First-principles data

When an inhibitor layer of (dimethylamino)trimethylsilane (bound by SiMe3(NMe2) + H* → SiC3H9* + C2H7N) on Ge(100) (2×1) reconstructed surface with every dimer atom capped by one H (1.28 nm² surface unit cell, packing density 0.8 molecules/nm²) is calculated with r²SCAN+rVV10 (remark: this layer may not form), the average length of the Si–Ge bonds anchoring the molecules to the surface is 2.40 Å, the mean q_B of the largest adsorbed fragment of each molecule is 0.32 e and the difference in cell dipole moment, inhibited minus uninhibited surface (positive if its positive end points outward) is 0.23 e Å.